Computed values

optB88-vdW on rev-vdW-DF2 geometries run on clean RuO₂(110) surface, ordered monolayer of the amine C12H27N (R-NH2 → RNH2*, R = dodecyl) (remark: this kind of calculation missed its lab check; r2SCAN+rVV10's magnetism here may be an artefact; at one density or more, not every molecule is bonded to the surface; at one density or more, without spin, though the layer may be magnetic) finished: most stable coverage by energy per molecule (among 2.55, 3.4 and 5.1) = 2.55 molecules/nm²
HSE06 hybrid DFT run on bixbyite indium sesquioxide (Ia3̄, No. 206), Mo–F complex (Mo_In–Fᵢ), charge +1, spin 1/2, on the In site with 6 O at a mean 2.19 Å, about C1 symmetry, nucleus: In with 6 O at 2.11 to 2.27 Å, 3.39 Å from the atom with the most spin finished: CQ(¹¹⁵In) = 122 MHz, η_EFG = 0.78, Voronoi atomic spin population ρ = 0.005 electrons, s-orbital spin population in the atom's PAW sphere = 0.004 electrons, PAW-sphere p spin population of the atom = 0.003 electrons
DFT (PBEsol) run on RuAl (ruthenium aluminide) (Pm3̄m, No. 221), rhenium atoms randomly occupying aluminum lattice sites, concentration 6% on the aluminum sublattice, 2.8 per 100 sites overall finished: root-mean-square displacement of atoms from their ideal lattice positions = 0.03 Å, ε₁,max over all cells, relative to the perfect crystal at equal volume, ±2 points = 0.1 %
r²SCAN on PBEsol geometries run on Al (aluminum) (Fm3̄m, No. 225), titanium atoms randomly occupying aluminum lattice sites, concentration of 2.9 per 100 host sites finished: rough proportion of the projected density of states (PDOS) at the Fermi energy due to aluminum = 72 %, rough proportion of the projected density of states (PDOS) at the Fermi energy due to titanium = 28 %
LAK on r²SCAN geometries run on amorphous Ga2O3, Ga atom (bonded to 5 O; to 6 O without the defect; 2.38 Å from the defect) at interstitial H (charge +1; as a hydroxyl; nearest metals Ga at 2.3 Å, Ga at 2.4 Å, Ga at 2.4 Å, Ga at 2.5 Å and Ga at 2.9 Å) (remark: such values missed their lab check; a learned potential made the glass) finished: C_Q(⁷¹Ga) = -11.7 MHz
r2SCAN meta-GGA run on amorphous In-Ga-Zn oxide (In:Ga:Zn = 1:3:6), O atom (bonded to 1 Ga and 2 Zn; to 1 In, 1 Ga and 2 Zn without the defect; 3.44 Å from the defect) at an O vacancy (charge +2; the missing O was bonded to 1 In, 1 Ga and 2 Zn; nearest metals Ga at 2.2 Å, Zn at 2.2 Å, Zn at 2.3 Å, In at 2.5 Å and Zn at 2.9 Å) (remark: not checked against measurements; a learned potential made the glass; without the cell's charged background, about 0.2 eV higher per unit of positive charge; with the core hole its sign may differ) finished: initial-state O 1s binding energy relative to the average for oxygen in the defect-free film = -0.06 eV, O 1s BE shift (initial state only, same atom, defective minus pristine) = 0.09 eV
r²SCAN on HSE06 geometries run on HfSiO4 (I41/amd), F on O's site next to La on Hf's site, charge -1, spin 1/2, about Cs symmetry, nucleus: La with 7 O at 2.31 to 2.46 Å and 1 F at 2.42 Å, part of the defect, 4.18 Å from the atom with the most spin (remark: this charge is never the stable one; the isotropic part lacks core polarization) finished: ¹³⁹La Fermi contact hyperfine coupling = 0.18 MHz, anisotropic HF constant b of ¹³⁹La (defined by A∥ = a + 2b) = 0.05 MHz
LC-ωPBE-D3(BJ)/SMD//B3LYP-D4 run on aqueous oxidation of the Si-Ge bond of Si(OH)2-Ge on an edge of a ten-atom cage cut from silicon and capped with H, as on a (100) face, with Si elsewhere (a cluster model of SiGe) by H2O2, stepwise oxidation mechanism, 3 additional explicit waters, etchant concentration 1 mol/L (remark: this method missed its lab check; the change with temperature is unreliable; ωB97M-V's barriers for Ge and SiGe are far above those from measured etch rates) finished: lg(k/s⁻¹) per bond from Eyring theory at 80 °C and c(etchant) = 1 mol/L = -3.8